DFT results

B4P4N4Se3 (space group P3); r²SCAN; total magnetic moment per atom 0.00 Bohr magnetons per atom
Cs2HgS (space group R3m); r²SCAN+rVV10; total magnetic moment per atom 0.00 Bohr magnetons per atom
Ba2PdHg (space group Fm-3m); r²SCAN; total magnetic moment per atom 0.00 Bohr magnetons per atom
CdSc2Se4 (space group Fd-3m); r²SCAN; total magnetic moment per atom 0.00 Bohr magnetons per atom
SiNF (space group Pca2_1); r²SCAN+D4; total magnetic moment per atom 0.00 Bohr magnetons per atom
delafossite CuRhO2 (space group R-3m); HSE; total magnetic moment per atom 0.00 Bohr magnetons per atom
CeRh (space group Cmcm); r²SCAN (remark: the magnetic order is undecided); total magnetic moment per atom 0.00 Bohr magnetons per atom
KCdP (space group Pnma); HSE06+D3; total magnetic moment per atom 0.00 Bohr magnetons per atom
PBr3 (space group R-3); r²SCAN+D4; total magnetic moment per atom 0.00 Bohr magnetons per atom
TaCuB4 (space group P6/mmm); r²SCAN; total magnetic moment per atom 0.00 Bohr magnetons per atom
Hf2Pd (space group I4/mmm); r²SCAN; total magnetic moment per atom 0.00 Bohr magnetons per atom
CuHg2AlTe4 (space group I-42m); HSE; total magnetic moment per atom 0.00 Bohr magnetons per atom
TlBa2TeO6 (space group I4/m); r²SCAN; total magnetic moment per atom 0.00 Bohr magnetons per atom
Hf2O2(CO3)F2 (space group Amm2); HSE; total magnetic moment per atom 0.00 Bohr magnetons per atom
β-HfNBr (space group R-3m); rev-vdW-DF2; total magnetic moment per atom 0.00 Bohr magnetons per atom
Na2CdZnF6 (space group R-3); r²SCAN; total magnetic moment per atom 0.00 Bohr magnetons per atom
YScCl6 (space group R3); r²SCAN+rVV10; total magnetic moment per atom 0.00 Bohr magnetons per atom
Tl3SCl (space group Pnma); r²SCAN+rVV10; total magnetic moment per atom 0.00 Bohr magnetons per atom
MgHfRh2 (space group Fm-3m); r²SCAN; total magnetic moment per atom 0.00 Bohr magnetons per atom
Ti3Cu (space group P4/mmm); r²SCAN; total magnetic moment per atom 1.03 Bohr magnetons per atom
AgSe2 (space group Pa-3); r²SCAN; total magnetic moment per atom 0.00 Bohr magnetons per atom
CsHfF5 (space group Pnma); r²SCAN; total magnetic moment per atom 0.00 Bohr magnetons per atom
defect chalcopyrite mercury gallium telluride (space group I-4); r²SCAN; total magnetic moment per atom 0.00 Bohr magnetons per atom
IrBeB (space group P4/nmm); r²SCAN+rVV10; total magnetic moment per atom 0.00 Bohr magnetons per atom